Computed values

| formula | space group | theory | result |
|---|---|---|---|
| SrBiSbO6 | P-31c | r²SCAN | electronic permittivity 3.67; ionic permittivity 6.15; refractive index 1.92; birefringence 0.264; reflectance below the gap 0.099; electronic polarisability 15.4 Å³ per formula unit |
| CaLaAsTe | R3m | HSE06 | electronic permittivity 8.35; refractive index 2.89; birefringence 0.130; reflectance below the gap 0.236; electronic polarisability 20.9 Å³ per formula unit |